Task: estimate the r²SCAN+rVV10 result for Sn(NMe2)4 adsorbed on α-cristobalite SiO2(101) with 4.9 F per nm² (intact molecule, surface coverage 0.61 nm^-2).
Answer: adsorbate charge state from Bader charge analysis (net charge, electron gain negative) 0.11 e and vacuum level shift ΔE_vac due to adsorption -1.09 eV

Task: estimate the RPBE//r²SCAN+rVV10 result for the ligand transfer F* + Hacac → acac* + HF, which hands acac to a top Ga atom (originally bonded to 3 N and 3 F) on GaN(0001), with three F for every four top Ga atoms (1.40 nm² cell) (remark: not checked against measurements; other bonds change too; the polar slab has an unscreened field).
Answer: reaction energy from the strongest-bound state located to the separated products 0.94 eV

Q: What does HSE06 on r²SCAN+rVV10 geometries give for an antipolar Pbca Hf0.5Zr0.5O2 (100) slab in vacuum (6 cation layers) (10.0 x 5.2 x 5.1 Å reference cell for hkl, interleaved Hf and Zr planes, top and bottom surfaces each with 2 H2O adsorbed per 27 Å² cell) (remark: not checked against measurements; the bare film is only metastable; sensitive to the arrangement of H)?
A: The change in ionization potential relative to the bare film (from the bulk VBM, averaged over both surfaces) is -0.45 eV.

Q: What does ωB97M-V//ωB97X-D3(BJ) give for the gas-phase dissociation MnEt(CO)4⁻ (rearranged) → Mn(CO)4⁻ + C2H5 (remark: not checked against measurements; far from the other functionals)?
A: The dissociation energy at 0 K is 2.00 eV.